4H-SiC, Sc_{Si}–V_{C}, 4H polytype, charge 0, spin 1/2, on the hexagonal site of C and the quasi-cubic site of Si, about Cs symmetry, nucleus: Si with 4 C at 1.88 to 1.91 Å, 3.0 Å from the atom with the most spin by HSE06 -> spin density integrated over the atom's Voronoi cell 0.023 electrons, PAW-sphere s spin population of the atom 0.003 electrons, integrated p spin density inside the atomic PAW sphere 0.008 electrons, integrated d spin density inside the atomic PAW sphere 0.004 electrons
HfO₂ (Pca2₁, no. 29), N_{O}–Zr_{Hf}, charge state +3, 3-fold coordinated O site, C1 symmetry by r2SCAN -> average N–O bond length over 2 bonds to the defect N 1.453 angstrom, total spin magnetic moment 0 μ_B
a shorted capacitor of polar (Pca21) Hf0.5Zr0.5O2 (001) on Ti-ended TiN(111) and under Ta-ended TaN(111), 8 cation planes thick, ordered alloy, rock-salt TiN and rock-salt TaN strained to fit the film, abrupt single-domain model, polarization counted from cubic fluorite, polarized toward the top interface by PBEsol with a finer k-mesh on r²SCAN+rVV10 geometries (remark: the same calculation in HSE06 missed its lab check) -> Φ_n (P pointing away from the interface) 0.83 eV, electron Schottky barrier height with polarization pointing toward the interface 1.56 eV, φ_Bp at the interface where P points from the electrode into the film 3.22 eV, p-type SBH (polarization into the interface) 2.49 eV
wet-chemical Ge-H bond oxidation by aqueous H₂SO₅ in a GeH(SiH₃)₂-H cluster representing SiGe, concerted oxidation pathway, 3 extra explicit waters, 1 mol L⁻¹ pre-associated etchant by PBE0-D3(BJ)/SMD//B3LYP-D4 (remark: this method missed its lab check) -> ΔG_RC relative to isolated reactants (T = 25 °C) 34.5 kJ mol⁻¹, Gibbs energy of the transition state relative to the separated reactants (Ge-O forms, H-O forms, Ge-H breaks, O-O breaks and H transfer, 25 °C) 100.1 kJ mol⁻¹, Gibbs energy ΔG of the post-reactive complex relative to the reactants at infinite separation (25 °C) -351.9 kJ mol⁻¹
self-trapped holes (a peroxide at charge +2) in amorphous In-Ga-Zn oxide (In:Ga:Zn = 5:1:3), on atoms within a few Å of an O site at the VBM, initial bond lengths O–Zn 1.89 Å and O–In 2.07, 2.24, 2.24 Å by HSE06 (remark: a learned potential made the glass; not checked against measurements, and a related check on crystals missed; one site in one model) -> trap level E_t − E_v (2+/0) 0.75 eV
PH₃ on bare Ge(111)-(2×2) featuring adatoms and rest atoms, molecular adsorbate, areal density 0.60 nm⁻² by r²SCAN+rVV10 -> adsorbate net charge from Bader analysis 0.00 e, adsorption-induced change in vacuum level, ΔE_vac -0.12 eV
S-covered (0.6 per nm²) rearranged C54-TiSi₂(001), starting from the bare surface, cell area 1.57 nm² by r²SCAN+rVV10 (remark: a rebuilt layer, which a real surface needn't reach) -> back bonds broken per computational cell 1
amorphous Si3N4 with 4.3 NH2 and 4.3 NH per nm², band of the Hf-N stretch of N bonded to two C and Hf (mixed with the torsion of CH3 bonded to N; one mode per cell) at the reacting site after the step N-H* + Hf(NMe2)4 → N-Hf(NMe2)3* + HNMe2, 1.2 nm² cell by r²SCAN+rVV10 (remark: one small patch, and a learned potential made the glass; the product may have lower forms) -> bond length averaged over the stretching bonds 2.070 angstrom, longitudinal Cartesian force constant between the bonded atoms 14.6 eV/Å²
bare Ag(111), reaction H2 → H* + H* (dissociative adsorption), 1.15 nm² cell by transition-state theory on rev-vdW-DF2//r²SCAN+rVV10 (remark: r2SCAN+rVV10 missed its lab check on barriers) -> log10 r (r in s⁻¹ per free site), from the gas phase at 1 Torr and 100 °C -10.1, log10 r (r in s⁻¹ per free site), from the gas phase at 1 Torr and 200 °C -7.0, log10 r (r in s⁻¹ per free site), from the gas phase at 1 Torr and 300 °C -5.0, log10 r (r in s⁻¹ per free site), from the gas phase at 1 Torr and 400 °C -3.6
N dangling bond (backed by two Si) near the interface of Si3N4 on GaN(1-100), 3.4 Å into the a-Si₃N₄ from interface 2 by r2SCAN (remark: one site in one model; the glass itself may hold the carrier; the same calculation in HSE06 missed its lab check) -> thermodynamic charge-state transition energy (0/-1) from the valence band top of GaN 1.75 eV
tetragonal rutile SnO₂, Zn_{Sn}–Hᵢ, charge 0, spin 1/2, about C1 symmetry, nucleus: Sn with 6 O at 2.05 to 2.08 Å, 4.8 Å from the atom with the most spin by DD-PBE0 on HSE06 geometries -> spin density integrated over the atom's Voronoi cell 0.000 electrons
amorphous ternary oxide containing gallium and zinc in a mole ratio of 1 to 1, Zn atom (bonded to 4 O; 3.52 Å from the defect) at interstitial H (charge +1; as a hydroxyl; nearest metals Ga at 2.4 Å, Zn at 2.4 Å, Ga at 3.0 Å, Zn at 3.1 Å and Zn at 3.5 Å) by r2SCAN (remark: such values missed their lab check; a learned potential made the glass) -> C_Q (e²qQ/h) of ⁶⁷Zn -26.8 MHz, EFG tensor asymmetry 0.86
α-quartz SiO2(10-10) with 7.6 vicinal silanols per nm², after replacing 7.6 OH per nm² by F, reaction OH(surface) + 1/2 F2(g) → F(surface) + 1/2 O2(g) + 1/2 H2(g), 1.31 nm² cell by HSE06//r²SCAN+rVV10 (remark: not checked against measurements) -> coverage-averaged reaction energy, 0 → this coverage -0.52 eV
Ni (Fm-3m), free-standing 2.94 nm thick (100) film, 17 atomic layers by PBEsol -> density of states at the Fermi level 1.69 states/(eV atom)
shorted KNbO₃-based FeCAP (P4mm phase, (001) orientation) with V(001) electrodes, 17 cation planes thick, ending in KO, bcc V strained to fit the film, started as one domain, polarity named as it started, at the interface that the polarization points away from by r²SCAN+rVV10 (remark: not checked against measurements; the electrode is strained by up to 5.8%; the film split into two opposed domains, so its polarization and field are only means) -> interface distance d from the film's terminal cations to the electrode's first atomic layer 2.46 angstrom, rumpling of the electrode's first atomic plane 0.56 angstrom, net Bader charge on the half of the electrode adjacent to the interface 3.09 e/nm², average atoms-in-molecules (AIM) charge q(O) of the film's outermost oxygen -1.21 e, height of the film's outermost O atom relative to its last cation plane 0.42 angstrom
baddeleyite (ZrO₂), Al_{Zr}–Ta_{Zr}, charge -1, spin 1/2, about C1 symmetry, nucleus: Zr with 7 O at 2.06 to 2.34 Å, 3.24 Å from the atom with the most spin by HSE06 (remark: hardly checked against measurements for such a metal; the isotropic part is numerically unsure by about 3 MHz; the isotropic part lacks core polarization) -> smallest-magnitude principal value of the ⁹¹Zr hyperfine tensor 11.2 MHz, ⁹¹Zr principal hyperfine coupling constant of intermediate magnitude 15.3 MHz, largest-magnitude principal value of the ⁹¹Zr hyperfine tensor 19.5 MHz